Computed values

compound; system; functional; mean bond length from Hf to the ligand's alcohol O [Å]; mean bond length from Hf to the ligand's carboxyl O [Å]; mean bond length from Hf to water [Å]; number of hydrogen bonds donated to the outer waters; number of hydrogen bonds accepted from the outer waters
[Hf(C6H5O7)(H2O)5]⁺ dissolved in water; "square antiprismatic, singlet, ligand bound by 1 alcohol O and 2 carboxyl O, protonated at carboxyl O; ligand, in any protonation state: citrate"; B3LYP-D4/C-PCM with 12 explicit outer waters; 2.093; 2.182; 2.264; 9; 7